Q: What does DFT (r2SCAN) give for Au1 Bi1 Se2 (R-3m, rhombohedral)?
A: The cell volume per atom is 24 Å³/atom.

Task: estimate the rev-vdW-DF2 result for C1 Ge4 Pb1 Si4 (R3m, rhombohedral) (external pressure of 2 GPa).
Answer: cell volume per atom 20 Å³/atom